DFT results

Bi3Ca5 (P63/mcm), point defect As(Bi), 1/12 substitution / r2SCAN / density of states within about 0.4 eV of the Fermi level: 0.267 states/eV per atom
Bi4La5Sb (Immm) / r2SCAN / density of states within about 0.4 eV of the Fermi level: 0.126 states/eV per atom
Au2Zr (I4/mmm), point defect Cd(Au), 1/18 substitution / r2SCAN / density of states within about 0.4 eV of the Fermi level: 0.544 states/eV per atom
W2Mo3N5 (P-6m2) / PBEsol / density of states within about 0.4 eV of the Fermi level: 0.568 states/eV per atom
AlAsGaSb (Pmm2), neutral point defect V(Ga) (site 1 of 3), 24-atom supercell / r2SCAN / density of states within about 0.4 eV of the Fermi level: 0.359 states/eV per atom
P4Sn3 (R-3m) / HSE06 / density of states within about 0.4 eV of the Fermi level: 0.169 states/eV per atom
V5W4 (P-3m1), point defect Mo(W) (next to 8 V), 1/16 substitution / r2SCAN+SOC / density of states within about 0.4 eV of the Fermi level: 0.967 states/eV per atom
Zr2Ti3C5 (R-3m) / HSE06 / density of states within about 0.4 eV of the Fermi level: 0.107 states/eV per atom